Calculated properties

Compound	System	Functional	Remark	C_Q(⁷¹Ga) [MHz]
non-crystalline InGaZnO4 formed by cooling at 270 kelvin per picosecond	Ga atom (bonded to 5 O; to 4 O without the defect; 3.25 Å from the defect) at an O vacancy (charge 0; the missing O was bonded to 1 Ga and 2 Zn; nearest metals Ga at 1.5 Å, Zn at 1.7 Å, Zn at 1.9 Å, Ga at 2.7 Å and Ga at 2.7 Å)	LAK on r2SCAN geometries	such values missed their lab check; a learned potential made the glass; includes a lasting rearrangement of the glass	-17.3